Computed values

lead hafnium titanium oxide Pb₂HfTiO₆ (P2₁/c, No. 14); Meep, on r2SCAN with the gap of HSE06; efficiency of a flat lens's zone at 532 nm 61 %